{"compound": "methylated amorphous SiO2 (a model of SiOCH), with 2.8 Si-CH3 and 1.4 OH per nm²", "system": "reaction O-H* + Ru(EtCp)2 → O-Ru(EtCp)* + EtCpH (Ru(EtCp)2 = bis(ethylcyclopentadienyl)ruthenium) at a full inhibitor layer of (tert-butyl)(dimethylamino)dimethylsilane (bound by SiMe2(tBu)(NMe2) + H* → SiC6H15* + C2H7N; 0.7 per nm²), 1.45 nm² cell, gas at 10 Pa", "method": "transition-state theory on HSE06-D3(BJ)//r²SCAN+rVV10", "remark": "not checked against measurements; one patch of a glass that a learned potential made; the slab may have a lower form; with estimated vibrations", "base-10 logarithm of the per-site net rate in s⁻¹ at 150 °C, assuming no competing reactions": -24.7, "base-10 logarithm of the per-site net rate in s⁻¹ at 250 °C, assuming no competing reactions": -19.3, "base-10 logarithm of the per-site net rate in s⁻¹ at 350 °C, assuming no competing reactions": -16.1}